Computed values

chlorine cyanide (Pmmn, #59) | CCSD(T) on pairs of molecules (with Hartree-Fock, MP2 and D4 for the rest) | CCSD(T) lattice energy: 43.5 kJ mol⁻¹
orthorhombic elemental iodine (Cmce, #64) | CCSD(T) on pairs of molecules (with Hartree-Fock, MP2 and D4 for the rest) | CCSD(T) lattice energy: 67.0 kJ mol⁻¹